At the Stillinger-Weber (force field) level, CdHg$_5$Te$_6$ (P31m, #157) shows a v$_t$ (polycrystal) of 1.407 km s⁻¹ and a θ$_D$ from the mean sound velocity of 145.6 K.
At the CAM-B3LYP level, MgCdZn$_2$Se$_2$S$_2$ (C2, #5) shows a v$_t$ (polycrystal) of 2.502 km s⁻¹ and a θ$_D$ from the mean sound velocity of 290.6 K.
According to SevenNet-0 (machine-learned potential), Ca$_4$ZnCdAs$_4$ (Cm, #8) has a v$_t$ (polycrystal) of 2.083 km s⁻¹ and a θ$_D$ from the mean sound velocity of 236.6 K.
According to PBEsol, Zn5S4Te (Imm2) has a v$_t$ (polycrystal) of 2.620 km s⁻¹ and a θ$_D$ from the mean sound velocity of 317.2 K.
According to PET-OMat-S (machine-learned potential), SrMg$_6$InGa (P4mm, #99) has a v$_t$ (polycrystal) of 2.321 km s⁻¹ and a θ$_D$ from the mean sound velocity of 263.8 K.
According to PBEsol, HgMgZnS$_3$ (Cm, #8) has a v$_t$ (polycrystal) of 2.036 km s⁻¹, a θ$_D$ from the mean sound velocity of 242.4 K and a hole effective mass m$_h$* harmonically averaged over directions of 0.372 mₑ.
At the SevenNet-l3i5 (machine-learned potential) level, GdY3Ir6Ga2 (R3m) shows a v$_t$ (polycrystal) of 1.862 km s⁻¹ and a θ$_D$ from the mean sound velocity of 237.8 K.
At the r2SCAN level, Cu$_2$AgAl$_3$O$_6$ (C2/m, #12) shows a v$_t$ (polycrystal) of 3.803 km s⁻¹ and a θ$_D$ from the mean sound velocity of 582.8 K.
At the HSE06 level, NbPt2Cu (Pmmm) shows a v$_t$ (polycrystal) of 2.573 km s⁻¹ and a θ$_D$ from the mean sound velocity of 349.0 K.
At the PBEsol level, Mg2Zn2STe3 (Cm) shows a v$_t$ (polycrystal) of 2.001 km s⁻¹ and a θ$_D$ from the mean sound velocity of 220.5 K.
According to PBEsol, LuSc2InN4 (Pmmm) has a v$_t$ (polycrystal) of 4.144 km s⁻¹ and a θ$_D$ from the mean sound velocity of 596.7 K.
According to HSE06, TiIrRhPt (Pmmm, #47) has a v$_t$ (polycrystal) of 3.417 km s⁻¹ and a θ$_D$ from the mean sound velocity of 466.3 K.
At the PET-OMat-S (machine-learned potential) level, HfTa3Nb2Au2 (I4mm) shows a v$_t$ (polycrystal) of 1.766 km s⁻¹ and a θ$_D$ from the mean sound velocity of 224.1 K.
At the SevenNet-l3i5 (machine-learned potential) level, CdHgZn$_4$S$_4$Se$_2$ (Cm, #8) shows a v$_t$ (polycrystal) of 2.015 km s⁻¹ and a θ$_D$ from the mean sound velocity of 236.2 K.
According to PBEsol, InAlB$_2$Sb$_2$P$_2$ (Pmm2, #25) has a v$_t$ (polycrystal) of 1.905 km s⁻¹ and a θ$_D$ from the mean sound velocity of 237.8 K.
At the PET-MAD-S 1.6+D3(BJ) (machine-learned potential) level, Ba$_3$RaF$_8$ (Pm$\bar{3}$m, #221) shows a v$_t$ (polycrystal) of 2.223 km s⁻¹ and a θ$_D$ from the mean sound velocity of 272.0 K.